Computed values

(100) TiO$_{2}$/SnO$_{2}$ SL (anatase), 1 and 1 cation planes in turn, stress-free, space group Pmma / r2SCAN+rVV10 (remark: not checked against measurements) / mean distance between tin and its coordinating neighbours: 2.036 Å / shortest bond distance involving tin: 1.995 Å / Sn effective coordination number: 5.9 / max. Sn displacement from ideal site: 0.06 Å / mean distance between titanium and its coordinating neighbours: 1.968 Å / shortest bond distance involving titanium: 1.922 Å